DFT results

titanium orthosilicate (TiSiO4) (P2) (-1.2% uniaxial strain along [010]) was studied in r2SCAN meta-GGA (remark: doubtful), where its mean electron effective mass equals 1.86 electron masses. Within GLLB-SC, indium phosphide (InP) (+1.5% uniaxial strain along [110], other dimensions held) is found to have a mean electron effective mass of 0.07 electron masses. As measured, unstrained InP (F-43m) has an electron mass of 0.077 m_e (conductivity). scheelite hafnium germanate was studied in r2SCAN meta-GGA, where its mean electron effective mass equals 0.78 electron masses. HfZr3S8 (I-42m) was studied in DFT (PBEsol), where its mean electron effective mass equals 0.24 electron masses. Al6GaAs6Sb (R3m) (-1.5% biaxial strain in the (0001) plane, other dimensions held) was studied in DFT (PBE) (remark: doubtful: the gap is so narrow that the bands may be inverted), where its mean electron effective mass equals 0.09 electron masses. YInAlN3 (C2/m) was studied in DFT (PBEsol), where its mean electron effective mass equals 0.17 electron masses. AlInSb2 (P3m1) (on the lattice of GaAlSb2) was studied in DFT (PBE), where its mean electron effective mass equals 0.17 electron masses. Within DFT-LDA, Al2PAs (P-4m2) (on the lattice of Ga2PAs) is found to have a mean electron effective mass of 0.33 electron masses. Within DFT (PBE), sodalite-type Al6Cd4O12S is found to have a mean electron effective mass of 0.38 electron masses. Sb2PClI2 (Pmc21) (on the lattice of Sb2AsClI2) was studied in DFT-LDA, where its mean electron effective mass equals 0.45 electron masses. Ga4In4SSe7 (Pm) (+2.4% uniaxial strain along [010], other dimensions held) was studied in PBE+D3(BJ) (remark: doubtful: the gap is so narrow that the bands may be inverted), where its mean electron effective mass equals 0.08 electron masses. zinc-blende BP (F-43m) was studied in PBE+D3, where its mean electron effective mass equals 0.31 electron masses. Measurements on BP (F-43m) find an electron mass of 0.67 m_e (zincblende, 300 K).